Simulation summary

Within PBEsol+SOC, a sheet of ordered AlSe0.5S0.5 is found to have an ionization energy of 6.1 eV. Within DFT (r2SCAN), Al1 In1 O3 in Pm-3m, cubic is found to have a Poisson's ratio νH in the Hill approximation of 0.287, an aggregate compressional wave velocity VP of 7.315 km s⁻¹, a transverse wave speed cT in a polycrystalline solid of 4.000 km s⁻¹ and a Debye characteristic temperature from elastic data of 619.5 K. Ge2 Ni1 Pt1 in P2_1/m, monoclinic (biaxial ε∥ = -1.5%, (001) plane) was studied in DFT (PBEsol), where its maximum first-shell Pt–neighbour separation r_max equals 2.988 Å and its strain along the (001) plane normal equals 1.821 %. Within PET-MAD-S 1.6 (machine-learned potential), Ge1 S4 Sb2 in R-3m, rhombohedral (remark: doubtful: it includes the strain energy of another functional's geometry) is found to have a relative total energy (I-4m2 phase taken as zero) of 92.56 meV atom⁻¹.